DFT-HSE06 gives tetragonal Y2RuZnC (P4/mmm, tetragonal) a lowest zone-center optical phonon frequency (negative if imaginary) of 48.84 1/cm.
DFT (LDA) predicts that K2CaI4 (I4/mmm) has a theoretical E_g (direct) of 3.259 eV.
PET-OMat-S (machine-learned potential) predicts that rhombohedral Co3Ga2Ge2 (R-3m, rhombohedral) has an incompressibility of 152 GPa.
DFT-r2SCAN predicts that tetragonal TiVO4 (I-4m2, tetragonal) (+1.5% biaxial strain in the (001) plane) has a density of states within about 0.2 eV of the Fermi energy of 0.530 states/eV per atom, a spin polarization near the Fermi level of 99.96 %, a maximum local spin moment of 1.046 μ_B, an E(ε) − E(0) of 4.738 meV/atom and an average in-plane stress (tensile positive) of 4.846 GPa.